DFT results

According to HSE06+D3, Ge4Ga4Bi4SeS3 [P3m1] has a mixing enthalpy with respect to P3m1 GeGaBiSe and P3m1 GeGaBiS of -0.762 meV per atom.